DFT results

PBE0@PBE predicts that substitutional N on the O site (site 5 of 5) in H3 Na1 O5 S1 (Cc, #9) (5% N doping) (remark: doubtful) has a computed widest gap near the Fermi level of 5.342 eV.
PBEsol predicts that a neutral Si vacancy in Ge1 Si1 (Pmma, #51) (-1.2% equibiaxial strain in (100) ∥ cubic {110}, supercell size: 32 atoms) has a mean outward shift of the defect site's first shell of neighbours of -0.397 Å and a largest shift of a host atom of 0.492 Å.
PBE+D3(BJ) predicts that a two-dimensional (2D) nanosheet of S3 Se1 W2 (P2/m, #10) (1L) has a mean distance to the nearest neighbour of 2.429 Å, a height between the outermost atoms of 3.311 Å, a lattice constant a of 3.189 Å and a lattice constant b of 5.517 Å.
PBEsol gives substitutional Zn on the Pd site (site 1 of 3) in palladium platinum germanide (PdPtGe) (Pm, #6) (11.1% Zn doping) a lattice constant a of 6.682 Å, a lattice constant b of 3.449 Å, a lattice constant c of 6.763 Å, a mean distance from the doped site to its 11 nearest neighbours of 2.774 Å and a change in volume per atom of 0.073 %.